| compound | symmetry | case | theory | remark | result |
|---|---|---|---|---|---|
| imiterite (Ag2HgS2) | - | (010)-oriented surface, 11.8-Å-thick slab | mTASK | - | ionization potential 5.27 eV |
| (10-10) Rb2AgCoCl6 surface | P-3m1, trigonal | 5.9-Å-thick slab | hybrid DFT (HSE06) | - | calculated Eg 2.61 eV |
| Hf2MnRh | P4/mmm | - | DFT (PBEsol) | - | frequency of the lowest Γ-point optical mode (negative values denote imaginary frequencies) 84.33 cm^-1 |
| Hf3Fe8Sn | Cm, monoclinic | manganese on the iron site (site 2 of 4), site fraction 1/24 | MACE-MPA-0 (machine-learned potential) | - | energy of substitution 0.12 eV |
| HfRhGe | P31m, trigonal | neutral rhodium on the hafnium site, 27-atom simulation cell, with respect to the elemental phases | MACE-MPA-0 (machine-learned potential) | - | ΔEf 1.08 eV |
| W2S3Se | P21/m | sheet, 1 layer | rSCAN | doubtful | electron affinity 4.11 eV |
| (11-20) AlNbCN surface | P3m1, trigonal | 9.7-Å-thick slab | hybrid DFT (HSE06) | doubtful: it includes the strain energy of another functional's geometry | E_surf 1.46 J/m2 |
| GeGa4Se7 | Pc, monoclinic | neutral vacant gallium site (site 1 of 4), 48-atom simulation cell | DFT (r2SCAN) | - | net spin magnetisation per cell 1 μB; largest on-site spin moment 0.299 μB |
| Ta2NbWCo8 | P3m1, trigonal | neutral vacant tantalum site (next to 12 Co, 3 Ta and 1 W), 36-atom simulation cell, with respect to the elemental phases | hybrid DFT (HSE06) | doubtful: it includes the strain energy of another functional's geometry | ΔEf 2.01 eV |
| Ca3ZrPd4 | P4/mmm | (110) surface, 7.2 Å film | hybrid DFT (HSE06) | - | electron work function 3.29 eV |
| A7 elemental antimony | - | magnesium on a lattice site, site fraction 1/32 | DFT (PBEsol) | - | energy of substitution -0.02 eV |
| Ti3Ir2CuGaAl2 | Amm2 | (010) surface, 12.4 Å film | HSE12s | - | electron work function 4.47 eV |
| K2Cu3Ge5O14 | P-1, triclinic | - | hybrid DFT (HSE06) | doubtful: it includes the strain energy of another functional's geometry | formation energy per atom -1.53 eV atom⁻¹ |
| Cd2YAg | Imm2, orthorhombic | - | SevenNet-0 (machine-learned potential) | - | volume 22.4 Å³/atom |
| L12 TiAl3 | Pm-3m | - | DFT (r2SCAN) | - | density of electronic states g(E) within roughly 0.4 eV on either side of the Fermi level 0.515 states/eV per atom |
| TaTi3Rh4Cu16 | P-43m, cubic | - | DFT (r2SCAN) | - | volume 12.6 Å³/atom |
| Co3Ni2 | R-3m, rhombohedral | - | DFT (PBEsol) | - | volume 10.4 Å³/atom |
| V3C | Cmcm | (110) surface, 8.4 Å film | optB88-vdW | - | density of electronic states g(E) within roughly 0.2 eV on either side of the Fermi level 0.776 states/eV per atom |
| Ca5Ir3O12 | P-62m, hexagonal | manganese on the iridium site, site fraction 1/6 | DFT (PBEsol) | - | spin polarisation near the Fermi level 9.50 %; net spin magnetisation per cell 1.134 μB; largest on-site spin moment 2.533 μB |
| Sc2Pt3Sn | P-3m1, trigonal | - | DFT (PBEsol) | - | calculated Eg 0.00 eV |
| MoPd6Zn | P4/mmm | W substituting for Mo, 1 in 4 | hybrid DFT (HSE06) | - | energy of substitution -0.13 eV |
| LaAuCu4 | F-43m | neutral Cu-on-Au antisite, 24-atom cell, from the pure elements | hybrid DFT (HSE06) | doubtful: it includes the strain energy of another functional's geometry | ΔEf 0.98 eV |
| (11-20) RaCoO6At surface | P312, trigonal | 5.2-Å-thick slab | DFT (r2SCAN) | - | electron affinity 4.91 eV |
| Cs4K3RbHg4Te4 | P222, orthorhombic | - | DFT (PBEsol) | - | volume 39.1 Å³/atom |